formula, case, theory, remark, "final-state energy with products adsorbed, relative to reactants at infinite separation [eV]"
amorphous HfO2 surface with an OH density of 6.7 nm⁻², "reaction [C6H6O3P]* + HfCl4 → Cl* + [C6H6O3P]HfCl3* at a full inhibitor layer of phenylphosphonic acid (bound by PhPO3H2 + OH* → PC6H5O3* + H* + H2O; 3.3 per nm²), slab cell with a surface area of 1.19 nm²", rev-vdW-DF2//r²SCAN+rVV10, not checked against measurements; in the adsorbed product the ligand only bridges to the surface; one patch of a glass that a learned potential made, -1.10